First-principles data

When the (101) face of Ag4SnSb (P4/mmm, tetragonal) (film 13.6 angstroms in thickness) is calculated with MS1 (remark: doubtful: it includes the strain energy of another functional's geometry), the surface energy per unit area is 0.64 J m-2.